Relaxed structures from a DFT study of interstitial F in SiC (P63mc); 4H polytype

They can include metastable forms, forms that only their symmetry keeps from distorting, and reference structures, such as a clean host or a free molecule. Many lattices were held, and may come from another functional.

A supercell with the defect (36 C, 1 F and 36 Si atoms, charge +1), relaxed in r2SCAN:
73
Lattice="9.228 0 0 4.614 7.9917 0 0 0 10.0714" pbc="T T T"
Si 4.601 2.655 0
Si 7.697 2.655 0
Si 6.149 5.328 0.015
F 1.538 2.287 0.959
C 3.06 0.038 1.89
C 6.152 0.01 1.874
C 9.244 0.038 1.89
C 4.593 2.671 1.899
C 7.711 2.672 1.898
C 6.152 5.338 1.898
C 9.229 5.33 1.882
C 12.303 5.33 1.882
C 10.766 2.689 2.396
Si 6.155 1.786 2.509
Si 4.619 4.451 2.528
Si 7.69 4.451 2.528
Si 6.154 7.117 2.528
Si 9.226 7.121 2.499
Si 12.311 7.12 2.499
Si 10.769 4.537 2.598
Si 3.15 1.756 2.678
Si 9.159 1.757 2.678
C 6.158 1.78 4.399
C 4.62 4.445 4.419
C 7.696 4.445 4.419
C 6.158 7.113 4.419
C 9.24 7.106 4.386
C 12.304 7.106 4.386
C 3.112 1.766 4.524
C 9.204 1.766 4.524
C 10.772 4.454 4.471
Si 6.155 0.002 5.021
Si 3.089 5.345 5.037
Si 6.155 5.333 5.043
Si 9.22 5.345 5.037
Si 7.712 7.965 5.045
Si 13.826 7.965 5.045
Si 1.541 2.661 5.09
Si 4.646 2.67 5.059
Si 7.664 2.671 5.059
C 6.153 -0.001 6.912
C 4.643 2.662 6.924
C 7.663 2.662 6.924
C 6.153 5.326 6.936
C 9.223 5.347 6.908
C 12.31 5.347 6.908
C 7.716 7.961 6.901
C 13.817 7.961 6.901
C 1.539 2.66 6.99
Si 1.536 0.789 7.453
Si 4.616 0.882 7.548
Si 7.684 0.882 7.548
Si 3.14 3.587 7.494
Si 9.16 3.588 7.494
Si 10.764 6.218 7.546
Si 6.15 3.555 7.582
Si 4.614 6.208 7.567
Si 7.687 6.208 7.567
C 1.531 0.794 9.281
C 4.606 0.885 9.44
C 7.686 0.885 9.44
Si 1.535 2.647 9.387
C 3.106 3.573 9.366
C 9.185 3.573 9.366
C 10.76 6.214 9.438
C 6.146 3.544 9.475
C 4.604 6.209 9.462
C 7.688 6.209 9.462
Si 3.069 0.007 10.051
Si 6.149 0.003 10.062
Si 9.228 0.007 10.051
Si 9.235 5.328 10.061
Si 12.291 5.328 10.061

A supercell with the defect (128 C, 1 F and 128 Si atoms, charge +1), relaxed in r2SCAN:
257
Lattice="12.304 0 0 6.152 10.6556 0 0 0 20.1428" pbc="T T T"
Si 7.689 2.663 0
Si 6.148 5.327 0.001
Si 9.23 5.327 0.001
Si 7.689 7.995 0
F 1.538 2.303 0.957
C 3.06 0.033 1.891
C 6.148 0.006 1.886
C 9.232 0.006 1.886
C 12.319 0.033 1.891
C 4.591 2.667 1.896
C 7.69 2.669 1.888
C 10.789 2.667 1.896
C 6.149 5.33 1.891
C 9.231 5.33 1.891
C 12.307 5.325 1.883
C 15.377 5.325 1.883
C 4.618 7.998 1.885
C 7.69 8.002 1.89
C 10.761 7.998 1.885
C 13.842 7.995 1.885
C 13.842 2.683 2.406
Si 6.154 1.782 2.522
Si 9.227 1.782 2.522
Si 4.615 4.444 2.532
Si 7.691 4.446 2.523
Si 10.767 4.444 2.532
Si 6.155 7.109 2.522
Si 9.226 7.109 2.522
Si 12.3 7.115 2.518
Si 15.385 7.115 2.518
Si 7.691 9.778 2.534
Si 10.761 9.774 2.519
Si 13.843 9.774 2.519
Si 16.924 9.774 2.519
Si 13.843 4.532 2.608
Si 3.149 1.748 2.684
Si 12.232 1.748 2.684
C 6.155 1.781 4.418
C 9.229 1.781 4.418
C 4.614 4.439 4.427
C 7.692 4.443 4.416
C 10.77 4.439 4.427
C 6.155 7.106 4.415
C 9.229 7.106 4.415
C 12.305 7.103 4.413
C 15.383 7.103 4.413
C 7.692 9.776 4.431
C 10.766 9.768 4.415
C 13.844 9.77 4.412
C 16.922 9.768 4.415
C 3.109 1.76 4.529
C 12.275 1.76 4.529
C 13.844 4.454 4.479
Si 6.153 0.001 5.04
Si 9.229 0.001 5.04
Si 7.691 2.668 5.043
Si 6.155 5.331 5.045
Si 9.227 5.331 5.045
Si 4.616 7.991 5.041
Si 7.691 7.992 5.046
Si 10.766 7.991 5.041
Si 13.843 7.993 5.039
Si 1.539 2.658 5.106
Si 4.637 2.67 5.087
Si 10.745 2.67 5.087
Si 3.088 5.336 5.068
Si 12.294 5.336 5.068
Si 6.145 10.635 5.086
Si 9.236 10.635 5.086
C 6.152 0 6.926
C 9.229 0 6.926
C 7.69 2.666 6.93
C 3.081 5.33 6.944
C 6.153 5.328 6.93
C 9.227 5.328 6.93
C 12.3 5.33 6.944
C 4.615 7.99 6.927
C 7.69 7.99 6.931
C 10.766 7.99 6.927
C 13.842 7.991 6.924
C 1.538 2.664 6.968
C 4.624 2.669 6.957
C 10.756 2.669 6.957
C 6.151 10.644 6.957
C 9.229 10.644 6.957
Si 1.537 0.879 7.581
Si 4.617 0.885 7.571
Si 7.689 0.888 7.557
Si 10.762 0.885 7.571
Si 3.081 3.554 7.58
Si 6.158 3.555 7.573
Si 9.221 3.555 7.573
Si 12.297 3.554 7.58
Si 4.617 6.216 7.566
Si 7.689 6.215 7.561
Si 10.761 6.216 7.566
Si 13.841 6.217 7.565
Si 6.151 8.87 7.572
Si 9.227 8.87 7.572
Si 12.303 8.878 7.556
Si 15.379 8.878 7.556
C 7.688 0.887 9.448
C 12.301 8.877 9.447
C 15.379 8.877 9.447
C 1.536 0.884 9.464
C 4.613 0.885 9.457
C 10.763 0.885 9.457
C 3.076 3.551 9.464
C 6.153 3.552 9.459
C 9.223 3.552 9.459
C 12.3 3.551 9.464
C 4.614 6.213 9.454
C 7.688 6.213 9.452
C 10.762 6.213 9.454
C 13.84 6.214 9.454
C 6.15 8.873 9.458
C 9.226 8.873 9.458
Si 1.537 2.663 10.079
Si 4.616 2.663 10.078
Si 7.689 2.663 10.076
Si 10.762 2.663 10.078
Si 3.076 5.329 10.076
Si 6.153 5.328 10.077
Si 9.225 5.328 10.077
Si 12.302 5.329 10.076
Si 4.613 7.989 10.073
Si 7.689 7.986 10.077
Si 10.765 7.989 10.073
Si 13.841 7.992 10.07
Si 6.149 10.651 10.077
Si 9.229 10.651 10.077
Si 12.305 10.653 10.07
Si 15.377 10.653 10.07
C 1.538 2.663 11.961
C 4.615 2.663 11.962
C 7.69 2.663 11.959
C 10.764 2.663 11.962
C 3.076 5.329 11.961
C 6.153 5.328 11.961
C 9.226 5.328 11.961
C 12.304 5.329 11.961
C 4.614 7.989 11.956
C 7.69 7.988 11.961
C 10.766 7.989 11.956
C 13.842 7.993 11.954
C 6.15 10.653 11.961
C 9.23 10.653 11.961
C 12.306 10.654 11.954
C 15.377 10.654 11.954
Si 3.077 1.776 12.583
Si 6.156 1.773 12.582
Si 9.225 1.773 12.582
Si 12.304 1.776 12.583
Si 4.617 4.442 12.584
Si 7.691 4.44 12.589
Si 10.764 4.442 12.584
Si 13.843 4.44 12.583
Si 6.152 7.104 12.588
Si 9.229 7.104 12.588
Si 12.306 7.108 12.581
Si 15.38 7.108 12.581
Si 7.691 9.764 12.581
Si 10.772 9.765 12.578
Si 13.843 9.768 12.583
Si 16.913 9.765 12.578
C 3.079 1.777 14.478
C 6.16 1.773 14.473
C 9.224 1.773 14.473
C 12.305 1.777 14.478
C 4.618 4.443 14.475
C 7.692 4.441 14.483
C 10.766 4.443 14.475
C 13.844 4.442 14.479
C 6.153 7.105 14.482
C 9.231 7.105 14.482
C 12.307 7.112 14.471
C 15.38 7.112 14.471
C 7.692 9.765 14.47
C 10.778 9.764 14.465
C 13.844 9.769 14.477
C 16.91 9.764 14.465
Si 1.539 2.666 15.087
Si 4.626 2.662 15.079
Si 7.691 2.664 15.1
Si 10.756 2.662 15.079
Si 6.154 5.329 15.103
Si 9.228 5.329 15.103
Si 12.302 5.34 15.079
Si 15.384 5.34 15.079
Si 7.691 7.991 15.1
Si 10.769 7.992 15.097
Si 13.843 7.996 15.096
Si 16.917 7.992 15.097
Si 9.242 10.644 15.068
Si 18.444 10.644 15.068
Si 12.308 10.654 15.096
Si 15.378 10.654 15.096
C 9.253 10.635 16.94
C 18.431 10.635 16.94
C 6.155 0 16.987
C 9.226 0 16.987
C 1.538 2.662 17.015
C 4.635 2.658 16.96
C 7.69 2.663 16.992
C 10.746 2.658 16.96
C 6.153 5.328 16.994
C 9.228 5.328 16.994
C 12.3 5.35 16.959
C 15.384 5.35 16.959
C 7.69 7.991 16.991
C 10.769 7.992 16.988
C 13.842 7.996 16.987
C 16.915 7.992 16.988
Si 1.537 0.799 17.5
Si 3.137 3.588 17.537
Si 12.241 3.588 17.537
Si 4.616 0.885 17.602
Si 7.689 0.887 17.621
Si 10.763 0.885 17.602
Si 6.158 3.551 17.621
Si 9.221 3.551 17.621
Si 4.617 6.222 17.618
Si 7.689 6.215 17.625
Si 10.761 6.222 17.618
Si 13.841 6.222 17.605
Si 6.147 8.872 17.614
Si 9.232 8.872 17.614
Si 12.304 8.881 17.62
Si 15.379 8.881 17.62
C 1.536 0.802 19.338
C 3.11 3.577 19.419
C 12.266 3.577 19.419
C 4.609 0.888 19.503
C 7.688 0.888 19.517
C 10.767 0.888 19.503
Si 1.537 2.651 19.456
C 6.144 3.547 19.522
C 9.232 3.547 19.522
C 4.608 6.214 19.517
C 7.688 6.214 19.522
C 10.768 6.214 19.517
C 13.84 6.218 19.504
C 6.147 8.88 19.516
C 9.229 8.88 19.516
C 12.302 8.881 19.515
C 15.378 8.881 19.515
Si 3.072 0.008 20.116
Si 6.151 0.001 20.139
Si 9.227 0.001 20.139
Si 12.306 0.008 20.116
Si 4.603 2.656 20.134
Si 10.775 2.656 20.134
Si 12.312 5.33 20.126
Si 15.37 5.33 20.126
Si 10.766 7.993 20.14
Si 13.841 7.997 20.138
Si 16.916 7.993 20.14

A supercell with the defect (36 C, 1 F and 36 Si atoms, charge +1), relaxed in HSE06 with r2SCAN's correction to the forces for the k-mesh:
73
Lattice="9.2062 0 0 4.6031 7.9728 0 0 0 10.0483" pbc="T T T"
Si 4.59 2.649 0
Si 7.678 2.649 0
Si 6.134 5.316 0.015
F 1.534 2.293 0.963
C 3.053 0.037 1.886
C 6.137 0.01 1.869
C 9.222 0.037 1.886
C 4.582 2.665 1.894
C 7.692 2.665 1.894
C 6.137 5.325 1.894
C 9.207 5.316 1.878
C 12.274 5.316 1.878
C 10.74 2.677 2.375
Si 6.14 1.782 2.503
Si 4.608 4.44 2.522
Si 7.672 4.44 2.522
Si 6.14 7.099 2.522
Si 9.205 7.102 2.492
Si 12.281 7.102 2.492
Si 10.743 4.524 2.595
Si 3.144 1.75 2.674
Si 9.136 1.75 2.674
C 6.144 1.776 4.388
C 4.609 4.434 4.409
C 7.678 4.434 4.409
C 6.144 7.096 4.409
C 9.219 7.089 4.375
C 12.274 7.089 4.375
C 3.105 1.762 4.516
C 9.183 1.762 4.516
C 10.747 4.442 4.462
Si 6.14 0.001 5.009
Si 4.636 2.664 5.047
Si 7.645 2.664 5.047
Si 3.082 5.333 5.025
Si 6.14 5.32 5.032
Si 9.199 5.333 5.025
Si 4.587 7.945 5.033
Si 7.694 7.945 5.033
Si 1.537 2.655 5.079
C 6.138 0 6.896
C 4.633 2.656 6.908
C 7.643 2.656 6.908
C 6.138 5.313 6.921
C 9.201 5.336 6.892
C 12.281 5.336 6.892
C 7.699 7.942 6.886
C 13.783 7.942 6.886
C 1.535 2.654 6.976
Si 1.532 0.787 7.435
Si 4.605 0.88 7.531
Si 7.666 0.88 7.531
Si 3.133 3.58 7.474
Si 9.137 3.58 7.474
Si 10.738 6.204 7.529
Si 6.135 3.547 7.565
Si 4.603 6.193 7.551
Si 7.668 6.193 7.551
C 1.528 0.793 9.262
C 3.1 3.565 9.343
C 9.162 3.565 9.343
C 4.595 0.883 9.418
C 7.667 0.883 9.418
Si 1.531 2.641 9.362
C 4.593 6.194 9.441
C 7.669 6.194 9.441
C 10.734 6.2 9.416
C 6.131 3.537 9.454
Si 3.062 0.007 10.029
Si 6.134 0.003 10.039
Si 9.206 0.007 10.029
Si 9.212 5.316 10.038
Si 12.262 5.316 10.038

A supercell with the defect (36 C, 1 F and 36 Si atoms, charge +1), relaxed in PBEsol with r2SCAN's correction to the forces for the k-mesh:
73
Lattice="9.2371 0 0 4.6185 7.9995 0 0 0 10.0796" pbc="T T T"
Si 4.605 2.658 0.002
Si 7.703 2.658 0.002
Si 6.154 5.334 0.016
F 1.54 2.256 0.965
C 3.063 0.039 1.892
C 6.158 0.011 1.875
C 9.253 0.039 1.892
C 4.598 2.675 1.9
C 7.718 2.675 1.9
C 6.158 5.345 1.9
C 9.236 5.337 1.883
C 12.317 5.337 1.883
C 10.777 2.691 2.387
Si 6.161 1.789 2.51
Si 4.624 4.457 2.53
Si 7.697 4.457 2.53
Si 6.161 7.125 2.53
Si 9.235 7.129 2.499
Si 12.323 7.129 2.499
Si 10.779 4.542 2.594
Si 3.155 1.759 2.684
Si 9.166 1.759 2.684
C 6.164 1.782 4.401
C 4.625 4.449 4.423
C 7.704 4.449 4.423
C 6.164 7.121 4.423
C 9.251 7.113 4.387
C 12.315 7.113 4.387
C 3.116 1.768 4.535
C 9.213 1.768 4.535
C 10.783 4.455 4.473
Si 6.161 0.002 5.025
Si 6.161 5.339 5.048
Si 3.093 5.351 5.039
Si 9.23 5.351 5.039
Si 4.601 7.971 5.048
Si 7.721 7.971 5.048
Si 1.543 2.663 5.093
Si 4.653 2.674 5.064
Si 7.67 2.674 5.064
C 6.159 0 6.917
C 4.65 2.665 6.931
C 7.668 2.665 6.931
C 6.159 5.331 6.943
C 9.233 5.355 6.913
C 12.322 5.355 6.913
C 7.727 7.967 6.906
C 13.828 7.967 6.906
C 1.54 2.663 7.003
Si 1.538 0.787 7.453
Si 3.145 3.593 7.498
Si 9.167 3.593 7.498
Si 4.62 0.883 7.555
Si 7.692 0.883 7.555
Si 6.156 3.56 7.592
Si 4.618 6.214 7.576
Si 7.694 6.214 7.576
Si 10.775 6.225 7.552
C 1.533 0.79 9.287
C 4.61 0.886 9.448
C 7.693 0.886 9.448
Si 1.536 2.651 9.379
C 3.111 3.578 9.376
C 9.192 3.578 9.376
C 10.77 6.221 9.446
C 6.151 3.549 9.486
C 4.608 6.215 9.471
C 7.694 6.215 9.471
Si 3.072 0.007 10.061
Si 6.154 0.004 10.07
Si 9.237 0.007 10.061
Si 9.243 5.334 10.07
Si 12.303 5.334 10.07
